Calculated properties

At the r²SCAN level, the (010) surface of BrCuI2 (space group #11) (11.9 Å slab) shows a γ_surf of 0.3 J/m^2.
At the GGA-PBEsol level, the (11-20) surface of Cd2Hg2SSe3 (space group P3m1) (8.6 Å film) shows a γ_surf of 0.2 J/m^2.
At the HSE level, the (110) surface of Cu2HfSe2Te (space group #12) (11.5 Å slab) shows a γ_surf of 0.5 J/m^2.
At the HSE level, the (010) surface of O2Sr (space group #71) (10.9 Å slab) shows a γ_surf of 0.8 J/m^2.
According to GGA-PBEsol, the (10-10) surface of CoPdSb2 (space group #164) (6.8 Å slab) has a γ_surf of 1.1 J/m^2.
According to HSE, the (10-10) surface of AlAu4Mg2Sr (space group #166) (3.9 Å slab) (remark: doubtful: it includes the strain energy of another functional's geometry) has a γ_surf of 0.8 J/m^2.
At the MACE-MPA-0 (machine-learned potential) level, the (11-20) surface of SrMgPd4Sn2 (space group R-3m) (9.0 Å film) shows a γ_surf of 0.8 J/m^2.
At the HSE level, the (11-20) surface of Rb2S4ScY (space group #164) (5.9 Å slab) shows a γ_surf of 0.6 J/m^2.
According to HSE, the (100) surface of Al2Pd5Y (space group #139) (4.1 Å slab) (remark: doubtful: it includes the strain energy of another functional's geometry) has a γ_surf of 1.5 J/m^2.
According to HSE, the (110) surface of AlMo4Nb5 (space group #123) (6.9 Å slab) (remark: doubtful: it includes the strain energy of another functional's geometry) has a γ_surf of 2.8 J/m^2.
According to DFT-LDA, the (001) surface of NbO4Zr (space group #12) (19.2 Å slab) (remark: doubtful: it includes the strain energy of another functional's geometry) has a γ_surf of 0.8 J/m^2.
According to PET-MAD-S 1.6 (machine-learned potential), the (110) surface of rutile MoO2 (space group #136) (10.4 Å slab) has a γ_surf of 1.6 J/m^2.
According to HSE, the (010) surface of In2MnNiO6 (space group #14) (5.3 Å slab) has a γ_surf of 1.4 J/m^2.
According to r2SCAN+SOC, the (10-10) surface of AlPdY4Zn2 (space group #166) (5.7 Å slab) (remark: doubtful: it includes the strain energy of another functional's geometry) has a γ_surf of 1.3 J/m^2.
At the HISS level, the (110) surface of CHf2Ni (space group #63) (9.8 Å slab) (remark: doubtful: it includes the strain energy of another functional's geometry) shows a γ_surf of 2.8 J/m^2.
According to PET-MAD-S 1.6 (machine-learned potential), the (100) surface of Ge2Ta3 (space group #127) (10.2 Å slab) has a γ_surf of 2.3 J/m^2.
At the r²SCAN level, the (11-20) surface of In3Ga2P4Sb (space group R3m) (8.2 Å film) shows a γ_surf of 0.5 J/m^2.
At the r2SCAN+SOC level, the (10-10) surface of YNb2B6 (space group P6/mmm) (9.4 Å film) (remark: doubtful: it includes the strain energy of another functional's geometry) shows a γ_surf of 3.7 J/m^2.
At the HSE12 level, the (10-11) surface of beta-Po (13.1 Å slab) (remark: doubtful: it includes the strain energy of another functional's geometry) shows a γ_surf of 0.2 J/m^2.
According to HSE, the (100) surface of Sr2GdO4 (space group Pbam) (15.3 Å film) (remark: doubtful: it includes the strain energy of another functional's geometry) has a γ_surf of 1.3 J/m^2.
At the r²SCAN level, the (001) surface of Nb2W (space group #139) (14.6 Å slab) shows a γ_surf of 2.6 J/m^2.
According to SOGGA, the (10-10) surface of RhCo3Pt2 (space group P-3m1) (9.2 Å film) (remark: doubtful: it includes the strain energy of another functional's geometry) has a γ_surf of 2.5 J/m^2.
According to GGA-PBEsol, the (110) surface of TiRhCoZn (space group F-43m) (4.2 Å film) has a γ_surf of 2.2 J/m^2.
At the HSE level, the (110) surface of Heusler AlHfNi2 (space group #225) (6.4 Å slab) (remark: doubtful: it includes the strain energy of another functional's geometry) shows a γ_surf of 1.8 J/m^2.